First-principles data

Formula; Case; Theory; Remark; Result
MoOCl4 + N2H4 → MoO(NH2NH)Cl3 + HCl (gas-phase protonolysis); -; r2SCAN-D4//ωB97X-D3(BJ); the same calculation in ωB97M-V missed its lab check on activation energies; activation enthalpy at 298 K relative to the separated reactants on the singlet surface -38.1 kJ mol⁻¹
W native oxide, modeled as a-WO3 with 4.1 OH/nm²; "reaction [C2H3O2]* + Ru(EtCp)2 → EtCp* + [C2H3O2]Ru(EtCp) (Ru(EtCp)2 = bis(ethylcyclopentadienyl)ruthenium) at a full inhibitor layer of acetic acid (bound by AcOH + OH* → C2H3O2* + H2O; 3.4 per nm²), 1.46 nm² cell"; optB88-vdW//r2SCAN+rVV10; "not checked against measurements; from a constrained structure, not a true saddle; one patch of a glass that a learned potential made"; "ΔE_TS (vs. separated reactants) 1.75 eV; activation energy from the adsorbed state 2.93 eV"
N2H4* on Hf/N-terminated HfN(100); -; rev-vdW-DF2; "this method missed its lab check on binding energies; the program warned about an electronic state"; "harmonic-oscillator adsorption free energy at 10 Pa, 200 °C -0.15 eV; harmonic-oscillator adsorption free energy at 10 Pa, 300 °C 0.10 eV; harmonic-oscillator adsorption free energy at 10 Pa, 400 °C 0.36 eV"
Ta3 cluster adsorbed on graphene; unreacted with the surface; rev-vdW-DF2; the same calculation in r2SCAN+rVV10 missed its lab check; energy of the heaped or upright form less the flat-lying form 1.20 eV